Computed values

Formula	Space group	Functional	Remark	Result
Pb3SnO6	R-3, rhombohedral	v2-sregTM	-	hole mass (harmonic mean over directions) 1.601 m_e
Te2O2I7Br	P1, triclinic	r2SCAN+rVV10	doubtful	hole mass (harmonic mean over directions) 0.769 m_e
K2LiScI2Br4	I4/m, tetragonal	r²SCAN	-	hole mass (harmonic mean over directions) 1.862 m_e; highest zone-centre vibration of the computed cell 255.4 cm⁻¹; energy of mixing from K2LiScBr6 and K2LiScI6 in the I4/m structure -2.086 meV/atom
In6Al2P5As3	Cm, monoclinic	LDA	-	hole mass (harmonic mean over directions) 0.110 m_e
YCO3F	P-62m, hexagonal	r2SCAN+D3(BJ)-ATM	doubtful	hole mass (harmonic mean over directions) 2.068 m_e
GaAl4Sb5	I-4m2, tetragonal	optB86b-vdW	-	hole mass (harmonic mean over directions) 0.138 m_e
MgAl2Se4	I-4	r²SCAN	doubtful	hole mass (harmonic mean over directions) 1.239 m_e
CsNa4Cl5	Immm, orthorhombic	mTASK	doubtful	hole mass (harmonic mean over directions) 1.106 m_e
MgGeSb2O8	C2/m, monoclinic	WC	doubtful	hole mass (harmonic mean over directions) 1.228 m_e
BaSrHf2O6	R3, rhombohedral	PBEsol	doubtful	hole mass (harmonic mean over directions) 2.337 m_e
ZrNbO4F	P2221, orthorhombic	TM	-	hole mass (harmonic mean over directions) 1.865 m_e
Ca2Sc2O5	P4/mmm, tetragonal	SCAN+rVV10	doubtful	hole mass (harmonic mean over directions) 1.156 m_e
Li2ScO6Cl	R-3, rhombohedral	r²SCAN	doubtful	hole mass (harmonic mean over directions) 2.332 m_e
Mg3AsCl3	Pm-3m, cubic	N12	-	hole mass (harmonic mean over directions) 0.631 m_e; shear modulus (Hill average) 34.90 GPa; Young's modulus (Hill average) 85.74 GPa; elastic constant C11 102.5 GPa; elastic constant C12 27.66 GPa
K2MgBrClI2	Immm, orthorhombic	r²SCAN	-	hole mass (harmonic mean over directions) 1.179 m_e; highest zone-centre vibration of the computed cell 271.5 cm⁻¹
InGa2TeSSe	Cm	r2SCAN+D3(BJ)	-	hole mass (harmonic mean over directions) 0.663 m_e; highest zone-centre vibration of the computed cell 326.8 cm⁻¹; energy of mixing from InGa2Te2Se and InGa2S2Se in the Cm structure 10.23 meV/atom
Be3PbS3Se	P3m1	r²SCAN	-	hole mass (harmonic mean over directions) 0.539 m_e
CdHfN2	R-3m, rhombohedral	PBEsol	doubtful	hole mass (harmonic mean over directions) 0.588 m_e
MoW3O12	Pm, monoclinic	PBEsol	doubtful	hole mass (harmonic mean over directions) 1.592 m_e
Rb3AsSe4	I-43m	r²SCAN	-	hole mass (harmonic mean over directions) 1.540 m_e
bismuth antimonate	I41/a, tetragonal	r2SCAN+rVV10	-	hole mass (harmonic mean over directions) 1.430 m_e
LiHf2N3	P-3m1, trigonal	PBEsol	-	hole mass (harmonic mean over directions) 0.737 m_e; shear modulus (Hill average) 93.63 GPa; Young's modulus (Hill average) 232.4 GPa; elastic constant C11 434.7 GPa; elastic constant C12 111.8 GPa
AsSeCl	P21/m, monoclinic	LDA	-	hole mass (harmonic mean over directions) 0.992 m_e; shear modulus (Hill average) 16.16 GPa; Young's modulus (Hill average) 41.15 GPa; Poisson's ratio (Hill average) 0.273
LiK2AgO2	I4/mmm, tetragonal	r²SCAN	-	hole mass (harmonic mean over directions) 2.018 m_e